DFT results

When tin sesquiselenide (Cc, No. 9) is calculated with r2SCAN+rVV10, the C44 is 4.5 GPa, the C55 is 19.5 GPa, the C66 is 8.3 GPa, the C15 is -5.4 GPa, the C25 is 2.4 GPa and the C35 is 2.5 GPa.
When Nb4Ni2C (Fd-3m) is calculated with r2SCAN, the C11 is 352 GPa, the C12 is 154 GPa and the C44 is 96.2 GPa.
When Sc4AsS3 (Cmmm, No. 65) is calculated with r2SCAN, the C11 is 177 GPa, the C12 is 33.4 GPa, the C13 is 90.9 GPa, the C22 is 238 GPa, the C23 is 33.1 GPa and the C33 is 177 GPa.
When Ta4Ag2O11 (R-3c, No. 167) is calculated with r2SCAN, the C11 is 240 GPa, the C12 is 208 GPa, the C13 is 111 GPa, the C33 is 339 GPa, the C44 is 82.2 GPa and the C14 is -7.1 GPa.
When C8H6ClN3O2S4 (P-1, No. 2) is calculated with r2SCAN+rVV10, the C44 is 7.6 GPa, the C55 is 5.8 GPa, the C66 is 8.1 GPa, the C14 is -1.6 GPa, the C15 is 0.2 GPa and the C16 is -1.3 GPa.
We ran r2SCAN+rVV10 on C14H32Br6P2Se (P-1, No. 2) and found that its C24 is -0.6 GPa, its C25 is 0.3 GPa, its C26 is -2.6 GPa, its C34 is 4.3 GPa, its C35 is 2.3 GPa and its C36 is 1.2 GPa.
When Ni6CrTa (Pmm2, No. 25) is calculated with r2SCAN, the C44 is 89.0 GPa, the C55 is 76.2 GPa and the C66 is 60.1 GPa.
We ran r2SCAN+rVV10 on TiSnS3 (Pnma) and found that its C44 is 18.7 GPa, its C55 is 25.6 GPa and its C66 is 30.4 GPa.
When In5RhPr (P4/mmm, No. 123) is calculated with r2SCAN, the C11 is 140 GPa, the C12 is 38.7 GPa, the C13 is 46.2 GPa, the C33 is 136 GPa, the C44 is 39.7 GPa and the C66 is 39.9 GPa.
We ran r2SCAN on Ba2RuO2Se2 (C2/m) and found that its C44 is 24.7 GPa, its C55 is 26.3 GPa, its C66 is 34.2 GPa, its C15 is 2.9 GPa, its C25 is 2.4 GPa and its C35 is 0.6 GPa.
We ran r2SCAN on Pd6InGa (P4/mmm) and found that its C11 is 185 GPa, its C12 is 158 GPa, its C13 is 159 GPa, its C33 is 186 GPa, its C44 is 69.8 GPa and its C66 is 67.8 GPa.
When CrW3P6O24 (P1, No. 1) is calculated with r2SCAN+U, the C11 is 126 GPa, the C12 is 20.6 GPa, the C13 is 49.6 GPa, the C22 is 122 GPa, the C23 is 47.9 GPa and the C33 is 74.5 GPa.
We ran r2SCAN on Ga2IrMg8 (C2/m, No. 12) and found that its C11 is 99.3 GPa, its C12 is 16.5 GPa, its C13 is 28.8 GPa, its C22 is 118 GPa, its C23 is 37.4 GPa and its C33 is 102 GPa.
We ran r2SCAN on AgCuO2 (P21/c) and found that its C11 is 160 GPa, its C12 is 96.5 GPa, its C13 is 78.0 GPa, its C22 is 109 GPa, its C23 is 64.9 GPa and its C33 is 195 GPa.
When SnAu2SrSe4 (I222, No. 23) is calculated with r2SCAN+rVV10, the C11 is 69.4 GPa, the C12 is 17.1 GPa, the C13 is 30.9 GPa, the C22 is 47.4 GPa, the C23 is 21.9 GPa and the C33 is 32.6 GPa.
When Sc2SbSe (R-3m) is calculated with r2SCAN, the C11 is 132 GPa, the C12 is 37.9 GPa, the C13 is 55.7 GPa, the C33 is 124 GPa, the C44 is 63.3 GPa and the C14 is 18.0 GPa.